Calculated properties

Calculations on Fe<sub>2</sub>Co<sub>2</sub>Si (space group No. 166) with PBEsol+SOC yield a net magnetic moment of 1.37 μB per atom. Calculations on Ni2Cu (space group P2/m) with PBEsol yield a net magnetic moment of 0.28 μB per atom. With r²SCAN, we obtain for CrMoN2 (space group P4/mmm) (at 6 GPa) (remark: doubtful) a net magnetic moment of 0.34 μB per atom. Calculations on MnFe<sub>8</sub>Pt<sub>3</sub>Pd<sub>4</sub> (space group No. 99) with HSE06 yield a net magnetic moment of 2.04 μB per atom. With PBEsol, we obtain for RbAmO<sub>2</sub>F<sub>2</sub> (space group No. 166) (+2.25% biaxial strain in the (11-20) plane) a net magnetic moment of 0.67 μB per atom. With PBEsol, we obtain for VSe (space group P63/mmc) (+1.2% biaxial strain in the (10-10) plane) (remark: not the ground state) a net magnetic moment of 1.04 μB per atom. Calculations on NbMnGa (space group P63/mmc) with PBEsol yield a net magnetic moment of 0.68 μB per atom. With LDA, we obtain for RhNi4 (space group I4/mmm) a net magnetic moment of 0.58 μB per atom.